Calculated properties

r2SCAN+U gives Cu17Mg7O24 (Pmm2) a mean atomic volume of 9.9 Å^3/atom.
r2SCAN meta-GGA predicts that monoclinic Ba₄InBi (No. 15) has a Drude plasma frequency of 1.56 eV, a √⟨v_F²⟩ of 3.47 ×10⁵ m/s, a ρ_0 × λ of 78.9 ×10⁻¹⁶ Ω m², a smallest principal plasma frequency of 1.09 eV, a maximum Drude plasma frequency of 2.22 eV and a resistivity–mean free path product along the best axis of 44.5 ×10⁻¹⁶ Ω m².
r2SCAN meta-GGA predicts that Na3Ba2B6O12F (P63/m) has a first-neighbor distance r(B–O) of 1.31 Å, a first-neighbor distance r(Na–O) of 2.28 Å, a first-neighbor distance r(Na–F) of 2.29 Å and a first-neighbor distance r(Ba–F) of 2.71 Å.
r2SCAN meta-GGA predicts that monoclinic ordered TiGe₀.₇₅Si₀.₂₅ (No. 11) has a Ti 3d projected DOS at the Fermi level (states/eV per Ti atom) of 0.39, a Ge 4s projected DOS at the Fermi level (states/eV per Ge atom) of 0.003, a Ge 4p projected DOS at the Fermi level (states/eV per Ge atom) of 0.037 and a Si 3p projected DOS at the Fermi level (states/eV per Si atom) of 0.036.
r2SCAN meta-GGA predicts that orthorhombic Cs₂AgAlAs₂ (No. 72) has a band gap E_g neglecting spin-orbit coupling (r2SCAN) of 1.23 eV.
r2SCAN meta-GGA predicts that Ni15GaSb4 (P4/mmm) has a ⟨q_Bader⟩(Ni) of -0.12 e, a ⟨q_Bader⟩(Ga) of 0.43 e and a ⟨q_Bader⟩(Sb) of 0.33 e.
r2SCAN+rVV10 gives HoBr3 (C2/m) a formation energy from the elements of -2.13 eV per atom. Experiment gives HoBr3 (R-3) a formation enthalpy of -840.9 kJ/mol (298 K).
r2SCAN meta-GGA predicts that CsCdZnF6 (Imma) has an occupation n_2p per F atom of 5.7 and a DOS-weighted average of E − E_F over occupied F 2p states of -2.11 eV.
r2SCAN meta-GGA predicts that MnCo4Zn (C2/m) has a magnetization M of 1.77 μB/atom.
r2SCAN meta-GGA gives hexagonal Sc₃C₂Sb (No. 194) a Sc 3d projected DOS at the Fermi level (states/eV per Sc atom) of 0.37, a C 2p projected DOS at the Fermi level (states/eV per C atom) of 0.81, a Sb 5s projected DOS at the Fermi level (states/eV per Sb atom) of 0.025 and a Sb 5p projected DOS at the Fermi level (states/eV per Sb atom) of 0.35.
r2SCAN meta-GGA gives trigonal TiNb₃In₂C₂ (No. 156) an interband contribution to ε_2 at 3 eV of 18 and an interband contribution to ε_2 at 5 eV of 15.
r2SCAN meta-GGA predicts that monoclinic YCoSi₂ (No. 11) has an electronic density of states at the Fermi level N(E_F) of 0.37 per eV per atom.